Calculated properties

- a-SiO2 surface, OH coverage 4.1 nm⁻², reaction O-H* + O-SiI3* → (O)2SiI2* + HI (later ligand exchange; following O-H* + SiI4 → O-SiI3* + HI; the grafted Si is bonded to one O of the surface), slab model with a 1.45 nm² lateral cell: HSE06-D3(BJ)//r²SCAN+rVV10 (remark: r2SCAN+rVV10 missed its lab check on barriers; one patch of a glass that a learned potential made) Ea 1.42 eV, reverse reaction barrier relative to the adsorbed product state 1.29 eV